CHGNet 0.3.0 (machine-learned potential) predicts that ordered InP$_{0.5}$As$_{0.5}$ in Cm, monoclinic (-0.8% biaxial strain in the (001) plane) has a volume of 27.9 Å³/atom.